Relaxed structures from a DFT study of an O vacancy near the interface of orthorhombic HfO2(100) on amorphous SiO2

They can include metastable forms and reference structures, such as a clean host or a free molecule. Learned potentials proposed many of the starting structures, and made any amorphous part.

A reaction's end (H2Hf50O173Si37, charge +2), relaxed in r2SCAN:
262
Lattice="11.2608 0 0 0.0512 11.2991 0 0 0 25.829" pbc="T T T"
O 9.628 7.982 -0.002
O 11.148 10.24 0.029
O 6.694 1.085 0.137
O 2.854 6.022 0.157
O 4.919 7.653 0.206
O 9.258 1.908 0.305
O 0.32 6.763 0.322
O 7.222 8.845 0.272
O 4.834 4.13 0.433
O 2.438 10.92 0.386
Hf 2.407 1.843 0.927
Hf 9.068 4.114 0.937
Hf 1.075 4.952 0.92
Hf 3.531 9.283 1.051
Hf 11.24 8.582 1.166
Hf 6.794 10.694 1.239
Hf 5.875 2.787 1.349
Hf 4.607 5.881 1.258
Hf 10.422 0.614 1.423
Hf 8.188 7.381 1.391
O 4.22 1.586 1.79
O 10.861 3.685 1.837
O 8.746 10.697 1.753
O 6.543 6.175 1.867
O 1.84 8.421 1.887
O 7.673 3.319 2.42
O 2.021 3.394 2.433
O 5.326 10.058 2.409
O 0.945 1.09 2.451
O 9.889 7.903 2.544
O 8.856 5.585 2.571
O 4.15 7.888 2.636
O 6.47 1.015 2.722
O 3.238 5.569 2.66
O 10.995 10.189 2.668
O 0.726 6.101 2.946
O 7.478 8.605 3.014
O 3.019 10.669 3.042
O 9.766 1.61 3.124
O 5.297 3.959 3.056
Hf 4.596 0.51 3.588
Hf 0.266 2.836 3.589
Hf 7.026 5.09 3.621
Hf 2.411 7.295 3.584
Hf 9.23 9.661 3.686
Hf 5.624 8.558 3.947
Hf 7.919 1.81 3.999
Hf 3.42 4.05 3.991
Hf 10.266 6.277 3.986
Hf 1.259 10.834 3.962
O 3.479 1.946 4.478
O 10.301 4.214 4.519
O 5.792 6.491 4.477
O 1.24 8.74 4.501
O 8.055 11.047 4.536
O 0.507 1.283 5.025
O 9.525 8.074 5.04
O 5.038 10.318 5.042
O 7.271 3.555 5.055
O 2.732 5.8 5.101
O 1.666 3.529 5.214
O 8.427 5.805 5.194
O 3.914 8.051 5.244
O 10.658 10.339 5.247
O 6.139 1.295 5.307
O 4.642 4.236 5.729
O 0.156 6.502 5.729
O 6.902 8.787 5.709
O 2.437 11.029 5.743
O 9.117 2.015 5.768
Hf 4.555 6.313 6.235
Hf 0.065 8.595 6.226
Hf 2.297 1.786 6.251
Hf 9.072 4.072 6.254
Hf 6.82 10.854 6.252
Hf 10.326 0.628 6.575
Hf 5.84 2.869 6.633
Hf 1.352 5.103 6.612
Hf 8.088 7.39 6.552
Hf 3.639 9.633 6.595
O 6.399 6.194 7.1
O 1.9 8.522 7.135
O 4.105 1.728 7.224
O 10.89 3.943 7.173
O 8.631 10.789 7.168
O 0.826 1.128 7.594
O 9.854 7.934 7.63
O 7.613 3.426 7.704
O 3.137 5.628 7.661
O 5.408 10.199 7.706
O 8.765 5.659 7.818
O 4.259 7.936 7.843
O 10.995 10.162 7.801
O 6.498 1.151 7.943
O 1.981 3.365 7.915
O 0.758 6.236 8.331
O 7.499 8.504 8.349
O 9.742 1.729 8.443
O 5.248 3.944 8.419
O 3.073 10.769 8.386
Hf 2.474 7.379 8.813
Hf 9.177 9.703 8.829
Hf 4.721 0.634 8.931
Hf 0.176 2.88 8.916
Hf 6.933 5.201 8.861
Hf 1.212 10.805 9.092
Hf 10.176 6.41 9.154
Hf 7.897 1.92 9.3
Hf 3.42 4.019 9.287
Hf 5.685 8.66 9.251
O 5.675 6.593 9.656
O 1.241 8.742 9.683
O 10.327 4.368 9.861
O 8.205 11.199 9.944
O 3.53 1.936 10.001
O 0.626 1.22 10.111
O 2.728 5.792 10.204
O 9.594 8.153 10.229
O 10.652 10.358 10.327
O 7.277 3.7 10.379
O 8.388 5.963 10.368
O 4.973 10.404 10.388
O 3.822 8.151 10.508
O 6.158 1.425 10.574
O 1.605 3.507 10.601
O 6.952 8.944 10.935
O 4.641 4.29 11.027
O 0.114 6.634 11.007
O 9.104 2.2 11.145
O 2.211 10.799 11.098
Hf 4.461 6.352 11.383
Hf 0.11 8.71 11.374
Hf 2.16 1.573 11.477
Hf 8.996 4.27 11.479
Hf 6.781 10.94 11.635
Hf 9.981 0.446 11.653
Hf 1.214 5.223 11.786
Hf 8.2 7.541 11.804
Hf 5.905 3.042 12.043
Hf 3.599 9.598 11.987
O 6.361 6.354 12.118
H 1.923 8.437 12.211
O 10.808 3.98 12.504
O 0.291 1.469 12.621
O 8.49 11.036 12.582
O 2.975 5.852 12.743
O 9.87 8.174 12.822
O 3.433 0.841 12.948
O 11.028 10.269 12.907
O 8.752 5.802 12.953
O 6.099 1.258 13.071
O 4.598 7.772 13.065
O 5.218 10.332 13.091
O 1.896 3.258 13.23
O 7.434 3.808 13.184
Si 0.274 2.871 13.411
O 4.507 3.335 13.51
Si 6.07 7.236 13.524
O 7.274 8.265 13.503
O 0.801 5.875 13.72
Si 4.825 0.512 13.754
Si 10.299 9.249 13.974
Si 7.779 5.156 14.116
O 2.616 9.871 14.12
H 2.308 10.789 14.184
Si 2.288 6.096 14.252
Si 3.163 3.469 14.352
O 6.432 6.011 14.568
O 0.312 8.614 14.749
O 10.998 2.684 14.868
O 2.916 4.874 15.101
O 2.62 7.447 15.066
O 9.2 9.606 15.091
Si 1.834 8.835 15.188
O 4.755 0.667 15.372
O 2.84 2.312 15.438
O 8.661 4.986 15.447
O 0.433 0.287 15.936
Si 11.041 1.751 16.192
Si 4.096 1.827 16.349
O 9.49 7.349 16.388
O 5.023 3.166 16.473
O 9.498 1.505 16.593
Si 9.182 8.934 16.594
Si 9.387 5.762 16.689
O 1.803 9.488 16.66
O 10.785 4.996 16.991
Si 0.58 10.462 17.139
O 7.472 3.073 17.209
O 0.566 2.618 17.299
O 10.442 9.655 17.348
O 7.763 9.153 17.381
Si 6.025 3.596 17.681
O 3.676 1.383 17.847
Si 8.647 2.161 17.807
Si 11.044 3.807 18.086
O 6.09 5.168 18.079
O 8.626 5.572 18.081
O 0.942 11.277 18.477
O 7.965 0.974 18.647
O 9.683 3.095 18.643
Si 7.051 8.913 18.859
O 5.551 2.768 18.981
Si 7.319 5.809 18.967
O 5.437 9.061 19.141
O 7.29 7.38 19.249
Si 4.258 1.861 19.314
O 0.663 4.327 19.303
O 1.261 6.9 19.657
Si 8.403 0.1 19.932
O 7.782 9.937 19.871
Si 0.322 10.938 19.942
O 10.039 11.295 19.941
O 4.744 0.562 20.115
O 0.507 9.356 20.067
O 3.284 2.669 20.343
Si 1.15 5.434 20.343
O 7.453 5.06 20.382
O 3.057 8.743 20.371
Si 1.529 8.229 20.551
Si 4.667 8.788 20.568
O 2.617 5.103 20.9
O 0.97 0.47 21.114
O 7.983 0.893 21.247
O 5.074 4.361 21.153
O 5.164 7.429 21.304
Si 3.563 3.912 21.389
O 0.162 5.513 21.628
Si 4.694 0.185 21.696
Si 6.57 4.621 21.66
O 5.057 9.912 21.673
O 1.075 7.923 22.081
O 7.213 3.268 22.24
O 3.259 0.452 22.327
Si 7.236 1.674 22.407
Si 1.689 0.676 22.529
O 5.747 1.065 22.546
O 6.475 5.771 22.802
Si 0.435 6.605 22.798
Si 5.442 7.021 22.85
O 3.389 3.675 22.992
O 1.395 2.15 23.133
O 4.061 6.695 23.618
O 1.239 10.892 23.64
O 10.335 6.76 23.651
O 6.157 8.218 23.711
O 8.096 1.414 23.761
O 1.585 6.185 23.843
Si 2.527 2.856 24.095
Si 2.794 6.947 24.623
O 3.324 1.743 24.94
O 2.618 8.476 25.138
Si 7.896 1.926 25.249
Si 10.127 6.432 25.235
Si 5.858 8.682 25.208
Si 1.139 11.075 25.223
O 1.88 3.579 25.463
O 10.623 4.776 25.49
O 7.4 3.425 25.616
O 5.185 10.106 25.606
O 0.584 1.243 25.755
O 8.585 5.887 25.797

A reaction's end (H2Hf50O173Si37, charge +2), relaxed in r2SCAN:
262
Lattice="11.2608 0 0 0.0512 11.2991 0 0 0 25.829" pbc="T T T"
O 11.145 10.242 0.02
O 6.687 1.088 0.132
O 2.85 6.022 0.167
O 4.913 7.652 0.213
O 9.251 1.916 0.314
O 0.309 6.764 0.329
O 7.214 8.846 0.272
O 4.826 4.134 0.432
O 2.431 10.921 0.384
Hf 2.4 1.844 0.923
Hf 9.059 4.121 0.937
Hf 1.067 4.949 0.906
Hf 3.523 9.284 1.051
Hf 11.232 8.588 1.165
Hf 6.785 10.697 1.234
Hf 5.869 2.79 1.345
Hf 4.601 5.88 1.266
Hf 10.417 0.615 1.418
Hf 8.181 7.386 1.393
O 8.739 10.698 1.748
O 4.211 1.592 1.788
O 10.851 3.697 1.838
O 6.536 6.18 1.87
O 1.83 8.427 1.891
O 7.663 3.327 2.419
O 2.012 3.402 2.428
O 5.317 10.065 2.408
O 0.936 1.097 2.45
O 9.88 7.909 2.544
O 8.847 5.591 2.574
O 4.138 7.897 2.647
O 6.462 1.023 2.713
O 3.232 5.578 2.671
O 10.989 10.193 2.667
O 0.717 6.11 2.956
O 7.467 8.608 3.016
O 3.008 10.678 3.045
O 9.759 1.615 3.122
O 5.286 3.967 3.055
Hf 4.587 0.518 3.585
Hf 0.256 2.843 3.586
Hf 7.014 5.097 3.623
Hf 2.396 7.3 3.587
Hf 9.219 9.668 3.684
Hf 7.911 1.815 3.993
Hf 3.406 4.057 3.994
Hf 10.255 6.283 3.989
Hf 5.613 8.563 3.951
Hf 1.251 10.839 3.964
O 3.463 1.952 4.475
O 10.288 4.218 4.521
O 5.782 6.497 4.486
O 1.238 8.747 4.516
O 8.034 11.053 4.524
O 0.498 1.29 5.029
O 9.511 8.08 5.04
O 5.022 10.324 5.04
O 7.26 3.559 5.055
O 2.717 5.808 5.111
O 1.653 3.538 5.216
O 8.413 5.809 5.199
O 10.646 10.344 5.241
O 6.117 1.307 5.291
O 3.908 8.056 5.268
O 4.627 4.247 5.731
O 0.141 6.507 5.738
O 6.889 8.796 5.708
O 9.107 2.017 5.767
O 2.424 11.035 5.75
Hf 4.535 6.317 6.246
Hf 0.05 8.601 6.231
Hf 6.793 10.867 6.24
Hf 2.29 1.794 6.253
Hf 9.061 4.071 6.253
Hf 8.063 7.393 6.549
Hf 10.328 0.634 6.57
Hf 5.826 2.877 6.629
Hf 1.341 5.111 6.622
Hf 3.623 9.64 6.61
O 6.373 6.207 7.116
O 8.62 10.795 7.134
O 4.095 1.736 7.217
O 10.876 3.951 7.183
O 1.876 8.538 7.172
O 0.825 1.132 7.608
O 9.824 7.934 7.629
O 7.595 3.435 7.704
O 3.121 5.646 7.678
O 5.391 10.211 7.7
O 8.734 5.657 7.819
O 10.989 10.161 7.791
O 6.486 1.162 7.918
O 1.973 3.376 7.916
O 4.233 7.958 7.89
O 0.74 6.249 8.342
O 9.735 1.719 8.437
O 5.23 3.952 8.426
O 7.461 8.515 8.351
O 3.065 10.777 8.396
Hf 2.461 7.388 8.846
Hf 9.13 9.721 8.781
Hf 4.721 0.646 8.932
Hf 0.179 2.867 8.917
Hf 6.899 5.213 8.876
Hf 10.147 6.379 9.138
Hf 1.212 10.793 9.107
Hf 7.883 1.928 9.277
Hf 3.404 4.03 9.31
Hf 5.663 8.683 9.286
O 5.651 6.615 9.694
O 1.218 8.734 9.751
O 10.314 4.353 9.851
O 8.118 11.184 9.875
O 3.512 1.94 9.994
O 0.607 1.203 10.137
O 2.704 5.805 10.226
O 9.519 8.147 10.211
O 10.578 10.378 10.271
O 7.27 3.704 10.373
O 8.371 5.949 10.374
O 5.024 10.44 10.38
O 6.143 1.459 10.556
O 1.592 3.493 10.596
O 3.77 8.193 10.626
O 4.618 4.301 11.041
O 0.059 6.604 11.012
O 6.926 8.925 10.984
O 9.088 2.177 11.121
O 2.223 10.792 11.092
Hf 11.161 8.698 11.29
Hf 4.44 6.378 11.428
Hf 2.182 1.527 11.492
Hf 8.989 4.25 11.477
Hf 10.031 0.47 11.646
Hf 6.824 10.964 11.603
Hf 1.175 5.184 11.787
Hf 8.139 7.501 11.838
Hf 5.912 3.045 12.022
H 1.764 7.89 12.055
Hf 3.693 9.73 12.134
O 6.349 6.284 12.156
O 10.804 3.912 12.485
O 8.54 11.016 12.534
H 1.671 8.376 12.637
O 0.31 1.425 12.663
O 2.907 5.885 12.748
O 3.578 0.735 12.842
O 9.821 8.135 12.835
O 11.024 10.197 12.826
O 8.763 5.757 12.956
O 6.188 1.27 13.055
O 4.622 7.711 13.139
O 1.914 3.202 13.216
O 7.464 3.759 13.177
O 5.375 10.322 13.15
Si 0.286 2.841 13.429
O 4.509 3.264 13.497
Si 6.074 7.144 13.59
O 7.282 8.166 13.572
O 0.764 5.758 13.75
Si 4.934 0.519 13.764
O 2.635 9.596 13.824
Si 10.323 9.216 13.961
Si 7.814 5.091 14.13
Si 3.171 3.41 14.346
Si 2.244 6.032 14.295
O 6.45 5.904 14.606
O 0.353 8.586 14.69
O 11.014 2.704 14.89
O 2.929 4.809 15.09
O 2.552 7.348 15.148
Si 1.913 8.834 15.055
O 9.245 9.6 15.089
O 4.834 0.693 15.371
O 2.852 2.249 15.424
O 8.72 4.937 15.444
O 0.39 0.299 15.929
Si 11.019 1.754 16.207
Si 4.113 1.815 16.351
O 9.52 7.325 16.357
O 4.998 3.184 16.482
O 1.909 9.564 16.498
O 9.466 1.541 16.59
Si 9.252 8.914 16.59
Si 9.415 5.746 16.684
O 10.81 4.992 17.023
Si 0.665 10.445 17.072
O 7.449 3.095 17.215
O 0.551 2.593 17.334
O 10.552 9.591 17.313
O 7.848 9.146 17.404
Si 6.004 3.619 17.688
O 3.692 1.367 17.844
Si 8.625 2.185 17.815
Si 11.043 3.795 18.113
O 6.079 5.191 18.093
O 8.617 5.576 18.057
O 1.054 11.198 18.445
O 7.947 1 18.665
O 9.663 3.111 18.657
Si 7.107 8.916 18.873
O 5.539 2.782 18.985
Si 7.328 5.816 18.966
O 5.488 9.059 19.144
Si 4.261 1.854 19.312
O 0.666 4.302 19.334
O 7.334 7.383 19.276
O 1.266 6.886 19.661
O 10.044 0.025 19.819
Si 8.457 0.115 19.916
O 7.831 9.951 19.882
Si 0.37 10.92 19.894
O 4.751 0.553 20.105
O 0.504 9.34 20.094
O 3.285 2.657 20.346
O 3.075 8.731 20.343
O 7.461 5.053 20.375
Si 1.158 5.423 20.354
Si 1.547 8.218 20.549
Si 4.685 8.777 20.554
O 2.629 5.097 20.906
O 0.999 0.452 21.086
O 5.084 4.342 21.159
O 8.093 0.889 21.264
O 5.168 7.418 21.302
Si 3.571 3.9 21.39
O 0.172 5.508 21.641
Si 4.713 0.175 21.684
Si 6.583 4.609 21.655
O 5.062 9.899 21.666
O 1.118 7.907 22.087
O 7.238 3.257 22.225
O 3.284 0.455 22.33
Si 7.283 1.663 22.392
Si 1.707 0.666 22.508
O 5.798 1.04 22.508
O 6.48 5.759 22.799
Si 0.448 6.604 22.804
Si 5.445 7.008 22.848
O 3.395 3.668 22.994
O 1.403 2.139 23.114
O 4.064 6.685 23.622
O 1.249 10.892 23.63
O 10.345 6.774 23.652
O 6.154 8.206 23.714
O 8.112 1.415 23.768
O 1.585 6.173 23.86
Si 2.524 2.848 24.087
Si 2.798 6.942 24.627
O 3.318 1.741 24.941
O 2.618 8.471 25.14
Si 7.893 1.931 25.25
Si 10.122 6.439 25.233
Si 5.851 8.678 25.208
Si 1.137 11.076 25.212
O 1.871 3.576 25.452
O 10.613 4.779 25.483
O 7.394 3.429 25.615
O 5.178 10.103 25.603
O 0.578 1.244 25.748
O 8.579 5.894 25.797
O 9.621 7.988 25.826

A reaction's end (H2Hf50O173Si37, charge +2), relaxed in r2SCAN:
262
Lattice="11.2608 0 0 0.0512 11.2991 0 0 0 25.829" pbc="T T T"
O 11.142 10.238 0.026
O 6.698 1.081 0.127
O 2.85 6.02 0.144
O 4.913 7.662 0.205
O 9.261 1.902 0.295
O 0.315 6.756 0.312
O 7.219 8.843 0.264
O 4.842 4.129 0.419
O 2.435 10.917 0.377
Hf 2.41 1.836 0.918
Hf 9.07 4.105 0.926
Hf 1.076 4.947 0.907
Hf 3.528 9.283 1.046
Hf 4.606 5.88 1.238
Hf 11.239 8.576 1.154
Hf 6.795 10.691 1.227
Hf 5.88 2.781 1.333
Hf 10.424 0.609 1.414
Hf 8.186 7.379 1.38
O 8.748 10.691 1.744
O 4.225 1.585 1.778
O 10.861 3.682 1.831
O 6.539 6.177 1.862
O 1.839 8.414 1.877
O 0.945 1.085 2.444
O 7.675 3.315 2.409
O 2.021 3.387 2.428
O 5.326 10.051 2.394
O 9.889 7.898 2.533
O 3.239 5.562 2.636
O 8.853 5.579 2.566
O 4.146 7.887 2.643
O 6.474 1.011 2.713
O 10.998 10.184 2.662
O 0.724 6.097 2.933
O 5.304 3.954 3.044
O 7.48 8.604 3.004
O 3.02 10.669 3.025
O 9.768 1.608 3.117
Hf 4.598 0.504 3.575
Hf 0.265 2.827 3.579
Hf 7.028 5.085 3.609
Hf 2.404 7.285 3.572
Hf 9.23 9.661 3.671
Hf 5.629 8.557 3.939
Hf 7.921 1.808 3.992
Hf 3.428 4.041 3.968
Hf 10.264 6.271 3.975
Hf 1.263 10.832 3.953
O 3.489 1.942 4.463
O 10.311 4.215 4.52
O 5.801 6.486 4.475
O 1.246 8.74 4.489
O 8.062 11.048 4.521
O 0.513 1.276 5.017
O 7.281 3.556 5.049
O 9.528 8.072 5.029
O 5.048 10.314 5.017
O 2.735 5.785 5.072
O 1.676 3.509 5.199
O 8.428 5.806 5.199
O 10.658 10.342 5.24
O 6.153 1.299 5.307
O 3.93 8.043 5.264
O 4.663 4.24 5.711
O 0.165 6.502 5.707
O 6.92 8.788 5.694
O 2.453 11.027 5.732
O 9.121 2.015 5.768
Hf 2.316 1.773 6.248
Hf 4.569 6.296 6.214
Hf 0.049 8.603 6.202
Hf 6.84 10.857 6.242
Hf 9.066 4.07 6.258
Hf 8.096 7.397 6.55
Hf 10.342 0.637 6.576
Hf 5.85 2.873 6.633
Hf 1.331 5.063 6.56
Hf 3.656 9.636 6.591
O 6.383 6.238 7.128
O 1.878 8.531 7.112
O 4.125 1.75 7.199
O 10.89 3.923 7.157
O 8.656 10.79 7.163
O 0.844 1.125 7.584
O 3.117 5.61 7.611
O 9.862 7.934 7.626
O 5.413 10.205 7.637
O 7.607 3.449 7.712
O 8.741 5.672 7.83
O 11.034 10.153 7.808
O 6.529 1.157 7.944
O 1.993 3.37 7.922
O 4.222 7.962 7.905
O 0.719 6.207 8.287
O 7.52 8.544 8.343
O 9.766 1.733 8.445
O 5.239 3.974 8.43
O 3.102 10.793 8.385
Hf 2.402 7.293 8.679
Hf 9.214 9.717 8.831
Hf 4.754 0.66 8.93
Hf 0.199 2.885 8.919
Hf 6.899 5.237 8.89
Hf 1.255 10.809 9.106
Hf 10.143 6.409 9.169
Hf 5.729 8.711 9.241
Hf 7.919 1.944 9.306
Hf 3.417 4.037 9.327
O 5.638 6.654 9.71
O 10.319 4.371 9.848
O 1.412 8.726 9.763
O 3.573 1.964 10.036
O 8.283 11.221 9.964
O 0.713 1.233 10.084
O 2.759 5.868 10.206
O 9.614 8.166 10.233
O 5.189 10.461 10.236
O 10.719 10.348 10.318
O 7.287 3.729 10.377
O 8.381 5.984 10.384
H 2.905 8.654 10.451
O 6.199 1.471 10.578
O 1.629 3.541 10.6
O 3.812 8.344 10.736
O 0.117 6.629 11
O 6.983 8.926 10.959
O 9.11 2.207 11.147
O 4.646 4.349 11.06
O 2.243 10.792 11.159
Hf 0.112 8.711 11.406
Hf 2.198 1.535 11.504
Hf 9.008 4.271 11.486
Hf 4.451 6.398 11.455
Hf 9.953 0.42 11.638
Hf 6.776 10.937 11.62
Hf 1.212 5.231 11.809
Hf 8.207 7.546 11.848
Hf 5.922 3.054 12.031
O 6.349 6.361 12.163
H 1.85 8.422 12.325
O 10.825 3.959 12.483
Hf 3.455 9.73 12.536
O 0.287 1.448 12.569
O 8.493 11.006 12.58
O 2.95 5.885 12.782
O 9.899 8.15 12.845
O 3.519 0.698 12.949
O 11.013 10.254 12.899
O 8.766 5.784 12.965
O 6.157 1.277 13.06
O 1.911 3.188 13.217
O 7.448 3.797 13.185
O 4.607 7.759 13.206
O 5.344 10.329 13.183
Si 0.279 2.833 13.383
O 4.489 3.251 13.487
Si 6.089 7.217 13.598
O 7.309 8.227 13.559
O 0.781 5.798 13.75
Si 4.93 0.53 13.809
Si 10.319 9.242 14.003
Si 7.807 5.129 14.137
Si 2.253 6.056 14.318
O 2.672 9.766 14.293
Si 3.16 3.406 14.353
O 6.462 5.97 14.609
O 11.009 2.648 14.838
O 0.312 8.619 14.793
O 2.919 4.807 15.096
O 9.19 9.598 15.092
O 2.515 7.339 15.237
Si 1.837 8.809 15.286
O 4.862 0.712 15.415
O 2.858 2.251 15.44
O 8.697 4.951 15.458
O 0.378 0.251 15.953
Si 11.03 1.73 16.176
Si 4.111 1.823 16.38
O 9.465 7.34 16.39
O 9.472 1.545 16.55
O 4.992 3.192 16.516
Si 9.146 8.925 16.594
Si 9.394 5.755 16.704
O 1.73 9.433 16.776
O 10.799 5.009 17.014
O 7.453 3.074 17.23
Si 0.521 10.447 17.169
O 0.563 2.613 17.268
O 7.713 9.125 17.364
O 10.367 9.66 17.386
Si 6.014 3.601 17.715
Si 8.646 2.163 17.794
O 3.685 1.369 17.871
Si 11.054 3.792 18.078
O 6.083 5.17 18.122
O 8.62 5.559 18.089
O 0.792 0.018 18.488
O 8.008 0.945 18.619
O 9.689 3.085 18.635
Si 7.027 8.897 18.852
O 5.56 2.755 19.011
Si 7.326 5.805 18.992
O 5.414 9.03 19.134
Si 4.264 1.848 19.338
O 0.677 4.291 19.305
O 7.301 7.376 19.273
O 1.242 6.879 19.649
Si 8.38 0.089 19.934
O 7.744 9.936 19.857
O 0.518 9.352 20.042
Si 0.292 10.932 19.963
O 4.746 0.55 20.138
O 10.005 11.249 20.067
Si 1.143 5.414 20.337
O 3.29 2.661 20.363
O 7.468 5.053 20.408
O 3.049 8.71 20.378
Si 1.516 8.212 20.535
Si 4.656 8.765 20.567
O 2.61 5.1 20.906
O 0.977 0.466 21.111
O 5.069 4.381 21.15
O 7.904 0.918 21.207
O 5.166 7.41 21.302
Si 3.565 3.915 21.392
O 0.152 5.492 21.622
Si 4.688 0.161 21.714
Si 6.564 4.621 21.674
O 5.048 9.887 21.675
O 1.047 7.914 22.064
O 3.253 0.424 22.344
O 7.173 3.263 22.274
Si 7.205 1.667 22.413
Si 1.686 0.668 22.527
O 5.729 1.037 22.587
O 6.471 5.767 22.82
Si 0.421 6.594 22.784
Si 5.439 7.017 22.85
O 3.399 3.678 22.998
O 1.404 2.145 23.13
O 4.055 6.7 23.616
O 10.323 6.747 23.641
O 1.221 10.887 23.636
O 8.101 1.4 23.747
O 6.154 8.217 23.707
O 1.575 6.186 23.832
Si 2.535 2.851 24.09
Si 2.782 6.95 24.611
O 3.331 1.74 24.939
O 2.607 8.476 25.134
Si 7.902 1.918 25.233
Si 10.124 6.425 25.225
Si 5.854 8.685 25.2
Si 1.134 11.07 25.216
O 1.883 3.572 25.459
O 10.622 4.769 25.481
O 7.406 3.417 25.602
O 5.183 10.11 25.598
O 0.584 1.241 25.75
O 8.584 5.88 25.794
O 9.626 7.977 25.816
